DFT results

formula; space group; theory; remark; result; experimental value
dolomite-type CaB2SnO6; -; DFT-PBEsol; -; "a-axis lattice constant 4.877 Å; lattice parameter c 16.06 Å; crystallographic density D_x 4.163 g/cm^3; average nearest-neighbor distance 1.549 Å; d_min(O–first shell) 1.383 Å; distance from O to its farthest first-shell neighbor 1.383 Å"; a = 4.853 Å (nordenskiöldine), density 4.22 g/cm³ (nordenskioldine, dolomite type, calculated from cell, X-ray)
tetragonal SnWO5; No. 107; DFT-PBE; doubtful; hole eff. mass (directional harmonic avg.) 1.559 m_e; -